ordered AlP<sub>0.5</sub>As<sub>0.5</sub> [Pca2<sub>1</sub>], (100)-oriented surface, 10.2 Å film / SCAN (remark: doubtful: it includes the strain energy of another functional's geometry) / surface energy: 0.72 J/m2
Hf<sub>2</sub>Te [C2/m], (100)-oriented surface, 22.6 Å film / rev-vdW-DF2 (remark: doubtful: it includes the strain energy of another functional's geometry) / surface energy: 1.01 J/m2
CuNbTe<sub>2</sub> [P2<sub>1</sub>/m], (001)-oriented surface, 13.8 Å film / PBEsol / surface energy: 0.61 J/m2
TiRu2Pt2Al3 [P4mm], (110) surface, 4.4 Å film / r2SCAN / surface energy: 1.94 J/m2